Calculated properties

hexagonal SrGe2 [P6_3mc, No. 186]
functional: DFT (r2SCAN)
calculated band gap: 0.00 eV